Computed values

r2SCAN+rVV10 on r2SCAN geometries predicts that one impact of a neutral 50 eV Ar atom on β-Si3N4(0001) functionalized with 6.0 F/nm² and 6.0 NH/nm² (incident along the normal, aimed at a point 0.1 Å from the highest Si atom, on a line that passes 0.93 Å from F 1.1 Å above the top and 0.10 Å from Si 0.1 Å below the top, slab at 0 K, at the moment of the greatest force on the projectile) (remark: not checked against measurements; one trajectory, not a mean) has a potential energy U, with U = 0 for the slab at rest and the projectile infinitely far away of 18.77 eV.